Calculated properties

Formula; Case; Theory; Remark; Result
reaction SiFClBr2(g) + e⁻ → SiFBr2⁺(g) + Cl(g) + 2e⁻; -; ωB97M-V//ωB97X-D3(BJ); not checked against measurements; 0 K thermochemical limit for the reaction 12.58 eV
amorphous In-Ga-Zn-O (In:Ga:Zn = 3:1:1); "In atom (neighbours O at 2.04, 2.19, 2.20 and 2.26 Å; nearest metal Ga at 3.02 Å; 2.04 Å from the defect) at an O vacancy (charge +1; the missing O was bonded to 2 In and 1 Ga; nearest metals Ga at 1.8 Å, In at 2.0 Å, In at 2.9 Å, In at 3.3 Å and Zn at 3.3 Å)"; LAK on r2SCAN geometries; "a learned potential made the glass; this form is never the stable one in HSE06"; "atomic s spin population ρ_s in the PAW sphere 0.069 electrons; p contribution to the atom's net spin in its projector augmented-wave (PAW) sphere 0.050 electrons; atomic d spin population ρ_d within the PAW radius 0.009 electrons"
Al vacancy on Al/Cu-terminated θ-CuAl2(101); surface reconstructed within the as-cleaved cell, lowest-energy structure found; r2SCAN + transition-state theory with r2SCAN vibrations; "this method missed its lab check on pure metals' adatoms; its lowest form is Al vacancy plus Al on Cu's site plus Cu on Al's site; this form of the face wouldn't be stable in equilibrium; the path runs obliquely to this direction"; log10 D_defect (cm²/s) at 300 °C, ⊥ [-1-11] -7.4
a 2-atom Ru cluster on hydroxylated α-Al2O3(0001), with 15.3 bridging OH per nm²; lowest form found, unreacted with the surface; rev-vdW-DF2; "the same calculation in r2SCAN+rVV10 missed its lab check; rests on an intact structure that is metastable against reacting with the surface"; "average adatom–adatom binding energy per atom of the cluster, isolated-adatom reference (positive = attractive) 1.90 eV; adatom detachment energy (one atom, final state an isolated adatom) 3.80 eV"